DFT-PBEsol predicts that Hf2TiZrO8 [I-4] (remark: doubtful: the cell and its end members may not have kept one structure) has a mixing enthalpy with respect to I-42m Hf3ZrO8 and I-42m Ti3ZrO8 of -23.53 meV per atom.